First-principles data

Within PBEsol, Pd4NiAgSn2 [Pmmm] (remark: without LO-TO splitting) is found to have a maximum zone-center phonon frequency (no LO-TO splitting) of 209 cm^-1.

PtCd₇ [Fm3̄m] was studied in SevenNet-l3i5 (machine-learned potential) (remark: without LO-TO splitting), where its maximum zone-center phonon frequency (no LO-TO splitting) equals 159 cm^-1.

Within SevenNet-0 (machine-learned potential), CdAc₂O₄ [I4/mmm] (remark: without LO-TO splitting) is found to have a maximum zone-center phonon frequency (no LO-TO splitting) of 591 cm^-1.

Within MACE-MPA-0 (machine-learned potential), Hf₃NbCu₄ [P4/mmm] (remark: without LO-TO splitting) is found to have a maximum zone-center phonon frequency (no LO-TO splitting) of 153 cm^-1.